DFT results

- the aqueous cleavage of the Hf-O bond of Hf(OH)3-OAl(OH)2(H2O) (a cluster model of doped or mixed HfO2) by water, 3 further explicit waters, in pure water, hydrolysis: ωB97M-V/C-PCM//B3LYP-D4 (remark: this method missed its lab check; the metal has fewer neighbors than in many solids, so may react far more easily than its film; the metal may hold too few waters; ωB97M-V's barriers on metals are below measured ones; forms with a further bridge, which can be much lower, were left out) Gibbs energy barrier at 25 °C (largest rise from the reactants or any minimum reached first) 66.0 kJ/mol, log10 of the Eyring rate per bond in s⁻¹ (25 °C, in pure water) 1.2
- F⁻ attack on a SiF3-OSi(OH)3 cluster representing SiO2 with Si–O bond rupture in aqueous medium, microsolvated by 6 extra waters, 1 mol/L etchant, associative route, not the most favorable path found: PBE0-D3(BJ)/SMD//B3LYP-D4 (remark: this method missed its lab check) Gibbs energy barrier at 25 °C (largest rise from the reactants or any minimum reached first) 36.2 kJ/mol
- Si–O bond cleavage in SiH(GeH3)2-OH (a cluster model of SiGe) by H3PO4 in aqueous solution, microsolvated by 3 extra waters, 1 mol/L etchant, associative route, not the most favorable path found: LC-ωPBE-D3(BJ)/SMD//B3LYP-D4 (remark: this method missed its lab check; rough, as a constrained structure stands in for a saddle) Gibbs energy barrier at 25 °C (largest rise from the reactants or any minimum reached first) 59.1 kJ/mol
- attack of aqueous F⁻, accompanied by NH4⁺, on SiCN (modeled by the Si(CH2SiH3)(OH)2-NHSiH3 cluster) with rupture of the Si–N bond, 3 more waters included explicitly, 1 mol dm⁻³ etchant with its components already associated, proceeds associatively: r2SCAN-D4/SMD//B3LYP-D4 (remark: this method missed its lab check; ωB97M-V's Si-N barriers are far below those from measured etch rates) Gibbs energy barrier at 25 °C (largest rise from the reactants or any minimum reached first) 48.1 kJ/mol, log10 of the Eyring rate per bond in s⁻¹ (25 °C, 1 mol/L of preassociated etchant) 4.4
- aqueous cleavage of the Ge-Ge bond of GeH-Ge at a corner of a ten-atom cage cut from germanium and capped with H, as on a (111) face (a cluster model of germanium) by water, neat H₂O, direct path not via an adduct, 3 added explicit H₂O: r2SCAN-D4/SMD//B3LYP-D4 (remark: this method missed its lab check; rough, as its top isn't a saddle; ωB97M-V's barriers for Ge and SiGe are far above those from measured etch rates) Gibbs energy barrier at 25 °C (largest rise from the reactants or any minimum reached first) 164.2 kJ/mol, log10 of the Eyring rate per bond in s⁻¹ (25 °C, in pure water) -16.0
- Si–Ge bond cleavage in SiH2(GeH3)-GeH3 (a cluster model of SiGe) by HF in aqueous solution, without additional explicit water molecules, etchant 1 mol L⁻¹, direct path (no adduct): r2SCAN-D4/SMD//B3LYP-D4 (remark: this method missed its lab check; ωB97M-V's barriers for Ge and SiGe are far above those from measured etch rates) Gibbs energy barrier at 25 °C (largest rise from the reactants or any minimum reached first) 174.1 kJ/mol, log10 of the Eyring rate per bond in s⁻¹ (25 °C, 1 mol/L of etchant) -17.7
- aqueous H2O2 with F⁻ oxidizing the Ge-Ge bond of the germanium model cluster Ge(GeH3)3-GeH3, 3 additional explicit water molecules, 1 M preassociated etchant, single-step oxidation: ωB97M-V/C-PCM//B3LYP-D4 (remark: this method missed its lab check; ωB97M-V's barriers for Ge and SiGe are far above those from measured etch rates) Gibbs energy barrier at 25 °C (largest rise from the reactants or any minimum reached first) 155.7 kJ/mol, log10 of the Eyring rate per bond in s⁻¹ (25 °C, 1 mol/L of preassociated etchant) -14.5
- the aqueous oxidation of the In-P bond of In(OH)2(H2O)-PH2 (a cluster model of InP) by H2O2, no further explicit waters, etchant at 1 mol/L, an alternative to the lowest path found, multistep oxidation: r2SCAN-D4/SMD//B3LYP-D4 (remark: this method missed its lab check; the vibrations don't confirm a saddle; the metal has fewer neighbors than in many solids, so may react far more easily than its film; the metal may hold too few waters; ωB97M-V's barriers on metals are below measured ones) Gibbs energy barrier at 25 °C (largest rise from the reactants or any minimum reached first) 73.6 kJ/mol
- aqueous cleavage of the Si-N bond of SiCl(OH)2-NHSiH3 (a cluster model of nitride with leftover Cl) by HO2⁻ (keeping its O-O bond), microsolvated by 3 extra waters, 1 mol/L etchant, associative route: r2SCAN-D4/SMD//B3LYP-D4 (remark: this method missed its lab check; ωB97M-V's Si-N barriers are far below those from measured etch rates) Gibbs energy barrier at 25 °C (largest rise from the reactants or any minimum reached first) 46.6 kJ/mol, log10 of the Eyring rate per bond in s⁻¹ (25 °C, 1 mol/L of etchant) 4.6
- Sc–O bond cleavage in ScF2(H2O)-OSc(OH)2(H2O) (a cluster model of Sc2O3) by H3PO4 in aqueous solution, +3 explicit H₂O, c(etchant) = 1 mol/L, metal first coordinates the entering group, alternative to the most favorable path found: r2SCAN-D4/SMD//B3LYP-D4 (remark: this method missed its lab check; the metal has fewer neighbors than in many solids, so may react far more easily than its film; the metal may hold too few waters; ωB97M-V's barriers on metals are below measured ones; forms with a further bridge, which can be much lower, were left out) Gibbs energy barrier at 25 °C (largest rise from the reactants or any minimum reached first) 41.4 kJ/mol
- the aqueous oxidation of the Si-As bond of SiF3-AsH2 (a cluster model of arsenic-doped silicon) by peracetic acid, 3 further explicit waters, etchant at 1 mol/L, an alternative to the lowest path found, multistep oxidation: LC-ωPBE-D3(BJ)/SMD//B3LYP-D4 (remark: this method missed its lab check; rough, as a constrained structure stands in for a saddle) Gibbs energy barrier at 25 °C (largest rise from the reactants or any minimum reached first) 80.0 kJ/mol
- Si-N bond breaking by H2O (aqueous, Si3N4 cluster model Si(NH2)2(OH)-NHSiH3), pure water, 2 explicit water molecules added, via the associative pathway: r2SCAN-D4/SMD//B3LYP-D4 (remark: this method missed its lab check; ωB97M-V's Si-N barriers are far below those from measured etch rates) Gibbs energy barrier at 25 °C (largest rise from the reactants or any minimum reached first) 44.2 kJ/mol, log10 of the Eyring rate per bond in s⁻¹ (25 °C, in pure water) 5.1
- Si nitride Si-N scission by HF (Si(NH2)3-NH2 cluster, aqueous phase), 1 additional explicit water molecule(s), 1 M etchant, competing associative route other than the lowest path found: PBE0-D3(BJ)/SMD//B3LYP-D4 (remark: this method missed its lab check; ωB97M-V's Si-N barriers are far below those from measured etch rates) Gibbs energy barrier at 25 °C (largest rise from the reactants or any minimum reached first) 25.1 kJ/mol
- attack by H2F3⁻(aq) on the SiON model cluster Si(OSiH3)3-NHSiH3 with rupture of the Si–N bond, microsolvated by 3 extra waters, 1 mol/L etchant, associative route: ωB97M-V/C-PCM//B3LYP-D4 (remark: this method missed its lab check; ωB97M-V's Si-N barriers are far below those from measured etch rates) Gibbs energy barrier at 25 °C (largest rise from the reactants or any minimum reached first) 63.2 kJ/mol, log10 of the Eyring rate per bond in s⁻¹ (25 °C, 1 mol/L of etchant) 1.7
- the aqueous cleavage of the Si-N bond of Si(NHSiH3)(NH2)2-NH2 (a cluster model of silicon nitride) by HF with H3PO4, 3 further explicit waters, etchant at 1 mol/L, its parts already together, associative path: LC-ωPBE-D3(BJ)/SMD//B3LYP-D4 (remark: this method missed its lab check; ωB97M-V's Si-N barriers are far below those from measured etch rates) Gibbs energy barrier at 25 °C (largest rise from the reactants or any minimum reached first) 85.6 kJ/mol, log10 of the Eyring rate per bond in s⁻¹ (25 °C, 1 mol/L of preassociated etchant) -2.2
- aqueous cleavage of the Si-O bond of Si(OH)3-OAs(OH)2 (a cluster model of arsenic-doped oxide) by HF with HCl, 3 more waters included explicitly, 1 mol dm⁻³ etchant with its components already associated, proceeds associatively: ωB97M-V/SMD//B3LYP-D4 (remark: this method missed its lab check) Gibbs energy barrier at 25 °C (largest rise from the reactants or any minimum reached first) 42.8 kJ/mol, log10 of the Eyring rate per bond in s⁻¹ (25 °C, 1 mol/L of preassociated etchant) 5.3
- aqueous Si-N acid hydrolysis of Si(NH2)2(OH)-NHSiH3 (SiN cluster model) with H3O⁺, microsolvated by 2 extra waters, 1 mol/L etchant, associative route, not the most favorable path found: r2SCAN-D4/SMD//B3LYP-D4 (remark: this method missed its lab check; the vibrations don't confirm a saddle; ωB97M-V's Si-N barriers are far below those from measured etch rates) Gibbs energy barrier at 25 °C (largest rise from the reactants or any minimum reached first) 65.9 kJ/mol
- the aqueous oxidation of the Si-Ge bond of Si(GeH3)(OH)2-GeH3 (a cluster model of SiGe) by H2O2, 1 further explicit water, etchant at 1 mol/L, an alternative to the lowest path found, one-step oxidation: ωB97M-V/SMD//B3LYP-D4 (remark: this method missed its lab check; ωB97M-V's barriers for Ge and SiGe are far above those from measured etch rates) Gibbs energy barrier at 25 °C (largest rise from the reactants or any minimum reached first) 120.0 kJ/mol
- cleavage of the Si-N bond in Si(OH)3-NHSiH3 (a Si3N4 model cluster) by aqueous F⁻, microsolvated by 6 extra waters, 1 mol/L etchant, associative route: PBE0-D3(BJ)/SMD//B3LYP-D4 (remark: this method missed its lab check; ωB97M-V's Si-N barriers are far below those from measured etch rates) Gibbs energy barrier at 25 °C (largest rise from the reactants or any minimum reached first) 43.4 kJ/mol, log10 of the Eyring rate per bond in s⁻¹ (25 °C, 1 mol/L of etchant) 5.2
- the aqueous cleavage of the B-O bond of B(OH)2-OSi(OH)3 (a cluster model of borosilicate glass) by H3PO4, no further explicit waters, etchant at 1 mol/L, associative path: PBE0-D3(BJ)/SMD//B3LYP-D4 (remark: this method missed its lab check) Gibbs energy barrier at 25 °C (largest rise from the reactants or any minimum reached first) 51.8 kJ/mol, log10 of the Eyring rate per bond in s⁻¹ (25 °C, 1 mol/L of etchant) 3.7
- Ge–Si bond cleavage in Ge(SiH3)(OH)2-SiH3 (a cluster model of SiGe) by HF in aqueous solution, direct mechanism with no adduct intermediate, 4 additional explicit waters, etchant concentration 1 mol/L: PBE0-D3(BJ)/SMD//B3LYP-D4 (remark: this method missed its lab check; ωB97M-V's barriers for Ge and SiGe are far above those from measured etch rates) Gibbs energy barrier at 25 °C (largest rise from the reactants or any minimum reached first) 144.9 kJ/mol, log10 of the Eyring rate per bond in s⁻¹ (25 °C, 1 mol/L of etchant) -12.6
- Ge-O bond-breaking step in the wet etch of GeF3-OSi(OH)3 (cluster model of Ge silicate) by aqueous H2O2 (O-O bond retained), microsolvated by 3 extra waters, 1 mol/L etchant, associative route: LC-ωPBE-D3(BJ)/SMD//B3LYP-D4 (remark: this method missed its lab check; counts from a minimum that may not be reached) Gibbs energy barrier at 25 °C (largest rise from the reactants or any minimum reached first, even off the path) 47.6 kJ/mol, log10 of the Eyring rate per bond in s⁻¹ (25 °C, 1 mol/L of etchant) 4.5
- the aqueous cleavage of the Si-Si bond of Si(OH)3-Si(GeH3)3 (a cluster model of SiGe) by HF, 3 further explicit waters, etchant at 1 mol/L, an alternative to the lowest path found, associative path: PBE0-D3(BJ)/SMD//B3LYP-D4 (remark: this method missed its lab check) Gibbs energy barrier at 25 °C (largest rise from the reactants or any minimum reached first) 61.5 kJ/mol
- Si–Si bond of the Si cluster Si(SiH3)3–SiH3 oxidized by aqueous H2O2 in the presence of F⁻, 3 more H2O in the explicit shell, preassociated etchant at 1 mol/L, alternative to the lowest route, oxidation via several elementary steps: PBE0-D3(BJ)/SMD//B3LYP-D4 (remark: this method missed its lab check) Gibbs energy barrier at 25 °C (largest rise from the reactants or any minimum reached first) 89.9 kJ/mol
- rupture of the Si–N linkage upon HF2⁻ attack on SiF3–NHSiH3 (a molecular model of silicon nitride) in aqueous media, 1 additional explicit water molecule(s), 1 M etchant, competing associative route other than the lowest path found: r2SCAN-D4/SMD//B3LYP-D4 (remark: this method missed its lab check; rough, as a constrained structure stands in for a saddle; the vibrations don't confirm a saddle; with so few waters the barrier may be far off; ωB97M-V's Si-N barriers are far below those from measured etch rates) Gibbs energy barrier at 25 °C (largest rise from the reactants or any minimum reached first) 35.6 kJ/mol
- aqueous reaction of the OH⁻ ion with Ti(OH)3–OSi(OH)3 (a molecular model of titanium silicate) to cleave the Ti–O linkage, with 3 extra water molecules treated explicitly, 1 mol L⁻¹ etchant, via hydrolysis: LC-ωPBE-D3(BJ)/SMD//B3LYP-D4 (remark: this method missed its lab check; the vibrations don't confirm a saddle; the metal has fewer neighbors than in many solids, so may react far more easily than its film; the metal may hold too few waters; ωB97M-V's barriers on metals are below measured ones; forms with a further bridge, which can be much lower, were left out) Gibbs energy barrier at 25 °C (largest rise from the reactants or any minimum reached first) 34.3 kJ/mol, log10 of the Eyring rate per bond in s⁻¹ (25 °C, 1 mol/L of etchant) 6.8
- reaction of the HF2⁻ anion with In(NH2)2(NH3)–NHIn(NH2)2(NH3) (model compound for InN) that cleaves the In–N linkage in water, 3 additional explicit waters, etchant concentration 1 mol/L, via initial coordination of the entering group to the metal: r2SCAN-D4/SMD//B3LYP-D4 (remark: this method missed its lab check; the metal has fewer neighbors than in many solids, so may react far more easily than its film; the metal may hold too few waters; ωB97M-V's barriers on metals are below measured ones; forms with a further bridge, which can be much lower, were left out) Gibbs energy barrier at 25 °C (largest rise from the reactants or any minimum reached first) 52.1 kJ/mol, log10 of the Eyring rate per bond in s⁻¹ (25 °C, 1 mol/L of etchant) 3.7
- hydrolysis of the Si–O bond of Si(CH3)2F-OSiH3 (a low-k organosilicate cluster model) in aqueous solution, associative mechanism in pure water, 3 extra explicit H2O, alternative to the lowest-energy path found: ωB97M-V/SMD//B3LYP-D4 (remark: this method missed its lab check) Gibbs energy barrier at 25 °C (largest rise from the reactants or any minimum reached first) 107.2 kJ/mol
- the aqueous cleavage of the Si-O bond of Si(CH3)2(OH)-OSiH3 (a cluster model of a low-k organosilicate) by HF with H3PO4, 3 further explicit waters, etchant at 1 mol/L, its parts already together, associative path: LC-ωPBE-D3(BJ)/SMD//B3LYP-D4 (remark: this method missed its lab check) Gibbs energy barrier at 25 °C (largest rise from the reactants or any minimum reached first) 74.8 kJ/mol, log10 of the Eyring rate per bond in s⁻¹ (25 °C, 1 mol/L of preassociated etchant) -0.3
- reaction of the HF2⁻ anion with Sn(OH)3–OSn(OH)3 (model compound for SnO2) that cleaves the Sn–O linkage in water, 2 additional explicit waters, etchant concentration 1 mol/L, via initial coordination of the entering group to the metal: r2SCAN-D4/SMD//B3LYP-D4 (remark: this method missed its lab check; the metal has fewer neighbors than in many solids, so may react far more easily than its film; the metal may hold too few waters; ωB97M-V's barriers on metals are below measured ones; forms with a further bridge, which can be much lower, were left out) Gibbs energy barrier at 25 °C (largest rise from the reactants or any minimum reached first) 56.9 kJ/mol, log10 of the Eyring rate per bond in s⁻¹ (25 °C, 1 mol/L of etchant) 2.8
- In–As bond cleavage in In(OH)2(H2O)-AsH2 (a cluster model of InAs) by HF in aqueous solution, etchant at 1 mol/L, no additional explicit waters, path with prior binding of the new group to the metal: r2SCAN-D4/SMD//B3LYP-D4 (remark: this method missed its lab check; the metal has fewer neighbors than in many solids, so may react far more easily than its film; the metal may hold too few waters; ωB97M-V's barriers on metals are below measured ones) Gibbs energy barrier at 25 °C (largest rise from the reactants or any minimum reached first, even off the path) 107.6 kJ/mol, log10 of the Eyring rate per bond in s⁻¹ (25 °C, 1 mol/L of etchant) -6.1
- Ge silicate Ge-O scission by HF with H3O⁺ (aqueous, cluster model GeF3-OSi(OH)3), 3 more waters included explicitly, 1 mol dm⁻³ etchant with its components already associated, proceeds associatively: r2SCAN-D4/SMD//B3LYP-D4 (remark: this method missed its lab check) Gibbs energy barrier at 25 °C (largest rise from the reactants or any minimum reached first) 38.2 kJ/mol, log10 of the Eyring rate per bond in s⁻¹ (25 °C, 1 mol/L of preassociated etchant) 6.1